Computed values

NiPdGe2 in P2_1/m, no. 11; DFT-PBE; V/N 15 A^3/atom